Compound	Symmetry	Theory	Magnetic moment [Bohr magnetons per atom]
NaLiHgGe	Pnma	r2SCAN	0.00